{"compound": "inward diffusion of B at the Sc-terminated ScSi(010) surface", "system": "axes c < a < b, 1.7 B atoms/nm², from its most stable site on the surface to that up to 2.15 Å deep", "method": "BEEF-vdW + harmonic transition-state theory on rescaled rev-vdW-DF2 geometries and vibrations", "remark": "not checked against measurements", "log₁₀ k (T = 200 °C, k in s⁻¹)": 5.9, "log₁₀ k (T = 300 °C, k in s⁻¹)": 7.0, "log₁₀ k (T = 400 °C, k in s⁻¹)": 7.8}
{"compound": "outward diffusion of F at the stepped Ir(211) surface", "system": "the most weakly bound atom of an adsorbed layer of 5.5 F atoms/nm² (4 per cell), with the others left on the surface, from its most stable site up to 2.15 Å deep to that on the surface", "method": "RPBE + harmonic transition-state theory on rescaled rev-vdW-DF2 geometries and vibrations", "remark": "not checked against measurements; a host atom moved far off its site; metastable, as a structure with a displaced host atom lies lower; the saddle leads to a state with a displaced host atom", "log₁₀ k (T = 200 °C, k in s⁻¹)": 12.1, "log₁₀ k (T = 300 °C, k in s⁻¹)": 12.2, "log₁₀ k (T = 400 °C, k in s⁻¹)": 12.3}
{"compound": "near-surface diffusion of H away from the bulk in Co/Si-terminated CoSi₂(110)", "system": "8 H per cell (9.9 nm⁻²), the most weakly bound one diffusing out from its most stable site within 2.15 Å depth to the most stable surface site while the others stay on the surface, no tunneling", "method": "rev-vdW-DF2 + harmonic transition-state theory", "remark": "not checked against measurements; rough, as the saddle is mainly a motion of other atoms; the saddle leads to a state with another adatom moved", "log₁₀ k (T = 200 °C, k in s⁻¹)": 12.3, "log₁₀ k (T = 300 °C, k in s⁻¹)": 12.5, "log₁₀ k (T = 400 °C, k in s⁻¹)": 12.6}
{"compound": "near-surface diffusion of O away from the bulk in Si/Ti-terminated Ti₅Si₃(0001)", "system": "2 O adatoms per cell (4.2 nm⁻²), the most weakly bound one resurfacing from its preferred site at most 2.15 Å deep to its preferred surface site while the rest remain adsorbed", "method": "RPBE + harmonic transition-state theory on rescaled rev-vdW-DF2 geometries and vibrations", "remark": "not checked against measurements; the saddle leads to a state with another adatom moved", "log₁₀ k (T = 200 °C, k in s⁻¹)": -11.2, "log₁₀ k (T = 300 °C, k in s⁻¹)": -7.0, "log₁₀ k (T = 400 °C, k in s⁻¹)": -4.0}